DFT results

Hf₆RuIn₂ (space group P-62m, #189), neutral Ru_Hf defect (13-fold site), vs. pure elements, 27 atoms/cell
functional: PET-MAD-S 1.6 (machine-learned potential)
formation energy: 0.7 eV

GaTaO₄ (space group Pnc2, #30), neutral V_Ga defect, vs. pure elements, 24 atoms/cell
functional: MACE-MPA-0 (machine-learned potential)
formation energy: 9.0 eV

GaAl₆Sb₇ (space group R3m, #160), neutral Ga_Sb defect (site 2 of 7), vs. pure elements, 42 atoms/cell
functional: DFT-LDA
remark: doubtful: it includes the strain energy of another functional's geometry
formation energy: 2.0 eV

Sc3InAl3N7 (space group Cm), neutral N vacancy (site 1 of 7), 42-atom cell, from the pure elements
functional: SevenNet-l3i5+D3(BJ) (machine-learned potential)
formation energy: 3.1 eV

CaPt₃B (space group P-31m, #162), neutral Caᵢ defect, vs. pure elements, 30 atoms/cell
functional: r2SCAN meta-GGA
remark: doubtful
formation energy: 4.1 eV

Sc₃In₂AlN₆ (space group Pm, #6), neutral V_N defect (site 2 of 6), vs. pure elements, 48 atoms/cell
functional: PET-OMat-S (machine-learned potential)
formation energy: 2.5 eV

Pb₄S₃Se (space group Fmm2, #42), neutral Se_Pb defect (next to 4 S and 2 Se), vs. pure elements, 32 atoms/cell
functional: HSE06 hybrid DFT
remark: doubtful: it includes the strain energy of another functional's geometry
formation energy: 2.8 eV

InSb₂Se₃ (space group P-3m1, #164), neutral Sbᵢ defect, vs. pure elements, 48 atoms/cell
functional: MACE-MPA-0 (machine-learned potential)
remark: doubtful: it includes the strain energy of another functional's geometry
formation energy: 1.6 eV

Na2CdSnCl6 (space group R3), neutral Cd-on-Na antisite (site 2 of 2), 30-atom cell, from the pure elements
functional: r²SCAN+D3(BJ)
formation energy: 3.5 eV

SrCO₃ (space group Imm2, #44), neutral V_O defect (3-fold site), vs. pure elements, 30 atoms/cell
functional: r2SCAN meta-GGA
formation energy: 4.8 eV

BaMg₂LaCo (space group P4/mmm, #123), neutral V_Co defect, vs. pure elements, 30 atoms/cell
functional: HSE06 hybrid DFT
remark: doubtful: it includes the strain energy of another functional's geometry
formation energy: -0.7 eV

TaWSe₃Te (space group P-6m2, #187), neutral V_Ta defect, vs. pure elements, 36 atoms/cell
functional: TM
remark: doubtful: it includes the strain energy of another functional's geometry
formation energy: 3.1 eV

TlNiGaF6 (space group P312), neutral Tl interstitial, 27-atom cell, from the pure elements
functional: mBEEF
remark: doubtful: it includes the strain energy of another functional's geometry
formation energy: 1.8 eV

ZrRhAs (space group P31m), neutral H interstitial, 27-atom cell, from the pure elements
functional: SevenNet-l3i5 (machine-learned potential)
formation energy: 0.6 eV

Ta₂NbW₅ (space group Pmm2, #25), neutral W_Nb defect, vs. pure elements, 32 atoms/cell
functional: r²SCAN+SOC
remark: doubtful: it includes the strain energy of another functional's geometry
formation energy: 0.0 eV

AgSn₄ (space group C2/m, #12), neutral V_Ag defect, supercell of 30 atoms, under tin-rich conditions
functional: PET-MAD-S 1.6 (machine-learned potential)
formation energy: 1.0 eV

LiFePb₂O₆ (space group R3, #146), neutral V_Pb defect (site 2 of 2), vs. pure elements, 40 atoms/cell
functional: GGA-PBEsol
formation energy: 3.5 eV

Zn₇SeTe₆ (space group R3m, #160), neutral Se_Te defect (site 5 of 6), vs. pure elements, 42 atoms/cell
functional: HSE06 hybrid DFT
remark: doubtful: it includes the strain energy of another functional's geometry
formation energy: -0.6 eV

Rb₂MnHgCl₆ (space group R-3, #148), neutral V_Cl defect, vs. pure elements, 30 atoms/cell
functional: r2SCAN meta-GGA
remark: not the ground state
formation energy: 2.1 eV

Ge7Si9 (space group Cm), neutral Si vacancy (site 3 of 9), 48-atom cell, Si-rich
functional: DFT-LDA
remark: doubtful: it includes the strain energy of another functional's geometry
formation energy: 3.1 eV

ScHfZn₂ (space group P4/mmm, #123), neutral Zn_Hf defect, vs. pure elements, 32 atoms/cell
functional: HSE06 hybrid DFT
remark: doubtful: it includes the strain energy of another functional's geometry
formation energy: 0.5 eV

Ca₈Y (space group I4/mmm, #139), neutral Y_Ca defect (next to 10 Ca and 2 Y), supercell of 27 atoms, under calcium-rich conditions
functional: GGA-PBEsol
formation energy: -0.1 eV

Y2IrPdC (space group P4/mmm), neutral Pd vacancy, 40-atom cell, from the pure elements
functional: r2SCAN meta-GGA
formation energy: 1.5 eV

Rb₂Sn₂O₃ (space group R-3m, #166), neutral V_O defect, vs. pure elements, 28 atoms/cell
functional: GGA-PBEsol
formation energy: 4.0 eV